DFT results

1. SrCrF4 in I4/mcm, (100) surface, against: Si: HSE06, as a correction to r2SCAN+rVV10 ionization energy (HSE06) 6.19 eV, electron affinity (EA) from the HSE06 hybrid functional 1.85 eV
2. BiSbO$_3$(SeO$_4$) in P$\bar{3}$, (0001) surface plane: HSE06, as a correction to r2SCAN+rVV10 ionization energy (HSE06) 10.18 eV, HSE06 electron affinity of the most stable surface 6.30 eV
3. Zn$_9$O$_8$(OH)F(001) in P2$_1$: HSE06, as a correction to r2SCAN+rVV10 ionization energy (HSE06) 8.59 eV, HSE06 electron affinity of the most stable surface 5.97 eV
4. Li2CdSiSe4 in I-42m, (001) surface, against: water: HSE06, as a correction to r2SCAN+rVV10 (remark: about 1.3 eV more on a face of like energy) ionization energy (HSE06) 5.18 eV, electron affinity (EA) from the HSE06 hybrid functional 2.09 eV
5. K2ScCuP2 in P-4m2, (001) surface: HSE06, as a correction to r2SCAN+rVV10 ionization energy (HSE06) 1.75 eV, HSE06 electron affinity of the most stable surface -0.36 eV
6. TlGaO2(OH)2 in P21/m, (100) surface: HSE06, as a correction to r2SCAN+rVV10 ionization energy (HSE06) 8.10 eV, HSE06 electron affinity of the most stable surface 5.42 eV
7. Bi$_3$AsO$_6$(100) in P$\bar{1}$, against: water: HSE06, as a correction to r2SCAN+rVV10 ionization energy (HSE06) 5.82 eV, electron affinity (EA) from the HSE06 hybrid functional 2.44 eV
8. MnGeO$_4$(100) in Pnma: HSE06, as a correction to r2SCAN+rVV10 ionization energy (HSE06) 9.45 eV, electron affinity (EA) from the HSE06 hybrid functional 6.11 eV